First-principles data

G₀W₀@r2SCAN, plus r2SCAN's shift by spin-orbit coupling gives orthorhombic LaInO3 (r2SCAN-optimized structure) a calculated direct gap E_g^dir of 4.70 eV.